DFT results

When MnGeBr4 (C2/m) is calculated with rVV10, the magnetization M is 0.83 μB per atom. We ran DFT-r2SCAN on FeLuSi (No. 139) (remark: doubtful: it relaxed to a cell whose proportions differ from the given one's by over 8%) and found that its Poisson's ratio (Hill) is 0.230, its polycrystalline longitudinal elastic wave velocity vl is 4.949 km s⁻¹, its polycrystalline shear wave velocity is 2.930 km s⁻¹ and its θD from the mean sound velocity is 375.4 K. When Cu3Ni5Sn4Zr4 (No. 215) is calculated with r2SCAN+rVV10, the electronic density of states near the Fermi level (within about 0.4 eV) is 0.329 states/eV per atom. We ran DFT-r2SCAN on In5AlN3As3 (P3m1) (on the lattice of In5AlN3P3) and found that its mean distance to the closest neighbouring atom is 2.217 angstrom and its average nearest-neighbor distance at the 4-coordinate As site is 2.484 angstrom. When BiInS3Sb2Te3 (No. 8) (Cm ordering, 100% unlike pairs) is calculated with rev-vdW-DF2, the enthalpy of formation is -0.28 eV/atom. When AgBiTe2 (No. 166) (P-3m1 symmetry prior to optimization) is calculated with vdW-DF-cx, the calculated E_gap is 0.00 eV. In experiments on AgBiTe2 (rocksalt (B1), Fm-3m), the band gap is 0.3 eV. We ran DFT-PBEsol on La3YLu2O9 (P3m1) (+0.5% uniaxial strain along [0001]) and found that its volume is 14.4 Å³ per atom. We ran DFT-PBEsol on Pt2Ni2CoRu3 (I4mm) and found that its enthalpy of formation is 0.05 eV/atom. When IO6SrTl (No. 149) is calculated with MACE-MPA-0 (machine-learned potential), the enthalpy of formation is -1.29 eV/atom. We ran PET-MAD-S 1.6 (machine-learned potential) on AgBiCa2S4 (No. 10) (remark: without LO-TO splitting) and found that its highest optical phonon frequency at Γ is 278 cm⁻¹. We ran DFT-PBEsol on CoCu5 (No. 123) and found that its enthalpy of formation is 0.07 eV/atom. We ran DFT-PBEsol on La2Mg (No. 139) (under 6 GPa pressure) and found that its calculated E_gap is 0.00 eV. When CrCu2NZn (No. 123) (under biaxial strain of -4.5% in the (001) plane, other dimensions fixed) is calculated with DFT-PBEsol, the magnetization M is 0.20 μB per atom. We ran DFT-PBEsol on BaLaNiO6Sb (No. 8) (under 8 GPa pressure) and found that its magnetization M is 0.20 μB per atom. We ran DFT (LDA) on Au2AlGaO4 (R-3m) (remark: doubtful: the gap is so narrow that the bands may be inverted) and found that its hole eff. mass (directional harmonic avg.) is 0.342 m0. We ran DFT (LDA) on Ni2PdTa (No. 123) (lattice parameters set to TaFeNi2 values) and found that its electronic density of states near the Fermi level (within about 0.2 eV) is 1.522 states/eV per atom, its mean Fermi speed is 1.988 10⁵ m/s and its maximum local spin moment is 0.000 Bohr magnetons. When Br4Cl2K2Se (No. 87) is calculated with WC (remark: doubtful), the hole eff. mass (directional harmonic avg.) is 1.999 m0. We ran DFT-HSE06 on InS2Sc (No. 160) (under 2 GPa pressure) and found that its volume is 21.9 Å³ per atom. When PdAgGa2 (P4/mmm) is calculated with DFT-HSE06, the volume is 15.8 Å³ per atom. When Hg2PoTe (No. 123) (+3% [110] uniaxial strain) is calculated with MS-B86bl (remark: doubtful), the energy difference ΔE with respect to the unstrained lattice is 5.842 meV/atom. We ran DFT-PBEsol on Mn3Ru4Zn (No. 166) (lattice parameters set to Ta3Ru4Zn values) and found that its magnetization M is 0.99 μB per atom. We ran GFN1-xTB (tight binding) on 4H-CSi (No. 186) (under +3% shear between [1-100] and [11-20]) and found that its electron effective mass is 0.54 m0. Measurements on unstrained CSi (4H, P63mc) find an electron mass of 0.36 m_e (conductivity). We ran MACE-MPA-0 (machine-learned potential) on Ca4FeNi2C5 (C2/m) (+3% biaxial strain in the (001) plane) (remark: not the ground state) and found that its energy difference ΔE with respect to the unstrained lattice is 6.890 meV/atom and its average of the two in-plane principal stresses (tension taken as positive) is 2.290 GPa. We ran DFT-HSE06 on NiB4 (R-3m) (remark: without LO-TO splitting) and found that its highest optical phonon frequency at Γ is 978 cm⁻¹. We ran DFT-r2SCAN on CoPd2PtSi5 (No. 156) (+3% [0001] uniaxial strain, lateral dimensions fixed) and found that its mean distance to the closest neighbouring atom is 2.363 angstrom, its minimum distance from Co to its nearest neighbors is 2.178 angstrom and its maximum distance from Co to its first-shell neighbors is 2.688 angstrom. We ran DFT-r2SCAN on CaLaAu2Pb2 (P-3m1) and found that its electronic density of states near the Fermi level (within about 0.2 eV) is 0.405 states/eV per atom. We ran SOGGA on MnSe (P63/mmc) (remark: not the ground state) and found that its c12 is 31.61 GPa, its c13 is 27.12 GPa, its c33 is 91.20 GPa, its c44 is 45.63 GPa, its maximum local spin moment is 3.491 Bohr magnetons and its Poisson's ratio (Hill) is 0.213. When Fe2P2U (No. 129) is calculated with DFT-PBEsol (remark: doubtful), the lattice constant c is 8.813 angstrom. When PtZn8 (I4/mmm) (+1% biaxial strain in the (001) plane) is calculated with MACE-MPA-0 (machine-learned potential), the volume is 14.7 Å³ per atom. When Ta4Nb4Mo (I4/mmm) is calculated with DFT-r2SCAN, the cell length a is 9.875 angstrom, the lattice constant c is 3.271 angstrom, the calculated density is 12.40 g/cc and the mean distance to the closest neighbouring atom is 2.807 angstrom. We ran PET-OMAD-S+D3(BJ) (machine-learned potential) on LiHSe (Pmc21) and found that its enthalpy of formation is -0.63 eV/atom. When Li2MnAlO4 (Pmn21) is calculated with PET-OMat-S (machine-learned potential), the Voigt–Reuss–Hill shear modulus is 42.46 GPa, the VRH Young's modulus is 108.4 GPa, the Poisson's ratio (Hill) is 0.277, the polycrystalline longitudinal elastic wave velocity vl is 6.683 km s⁻¹, the polycrystalline shear wave velocity is 3.712 km s⁻¹ and the θD from the mean sound velocity is 557.5 K.